DFT results

Formula, Case, Theory, Remark, "Et − Ev (0/-1), a-Al₂O₃ [eV]"
missing O atom near the interface of amorphous Al₂O₃ with amorphous SiO₂, "depth in a-Al₂O₃ = 2.6 Å, relative to interface 1", HISS, one site in one model; one charge is only metastable; the glass itself may hold the carrier; the same calculation in HSE06 missed its lab check, 6.83